Computed values

When a neutral vanadium antisite on the Ti site (site 3 of 3) in trigonal Ti3VC2P2 (P3m1) (calculated in a cell of 32 atoms) is calculated with DFT-HSE06, the density of states N(E) averaged over approximately EF ± 0.4 eV is 0.304 states/eV per atom.